DFT results

Cu2 Pt1 Zn1 (Pmmn) | DFT (r2SCAN) | ΔH<sub>f</sub>: -0.28 eV atom⁻¹
HfTaP (Pnma) | DFT (r2SCAN) | ΔH<sub>f</sub>: -1.06 eV atom⁻¹
BaCo2P2 (I4/mmm) | DFT (r2SCAN) | ΔH<sub>f</sub>: -0.86 eV atom⁻¹
V3Cr2Ru (P4/mmm) | DFT (r2SCAN) | ΔH<sub>f</sub>: -0.19 eV atom⁻¹
Ac6TcO12 (R-3) | DFT (r2SCAN) | ΔH<sub>f</sub>: -3.21 eV atom⁻¹
Al1 Ga4 Pd1 (I4/mcm) | DFT (r2SCAN) | ΔH<sub>f</sub>: -0.26 eV atom⁻¹
Ca2 Ga3 Ir2 (C2/m) | DFT (r2SCAN) | ΔH<sub>f</sub>: -0.68 eV atom⁻¹
Fe3W4N8 (C2/m) | DFT (r2SCAN) | ΔH<sub>f</sub>: -0.39 eV atom⁻¹
C<sub>8</sub>H<sub>21</sub>NO<sub>4</sub>S (P-1) | r2SCAN+rVV10 | ΔH<sub>f</sub>: -0.43 eV atom⁻¹
Au8ZnGe2 (C2/m) | DFT (r2SCAN) | ΔH<sub>f</sub>: 0.03 eV atom⁻¹
TbDyCl3 (C2/m) | r2SCAN+rVV10 | ΔH<sub>f</sub>: -2.24 eV atom⁻¹
Pt4Sn (I4/m) | DFT (r2SCAN) | ΔH<sub>f</sub>: -0.23 eV atom⁻¹
LiInSiO4 (Pnma) | DFT (r2SCAN) | ΔH<sub>f</sub>: -2.50 eV atom⁻¹
LaPt2In (P63/mmc) | DFT (r2SCAN) | ΔH<sub>f</sub>: -1.02 eV atom⁻¹
Fe1 Ge8 Sc4 (Pmm2) | DFT (r2SCAN) | ΔH<sub>f</sub>: -0.48 eV atom⁻¹
orthorhombic tellurium(VI) fluoride | r2SCAN+rVV10 | ΔH<sub>f</sub>: -2.22 eV atom⁻¹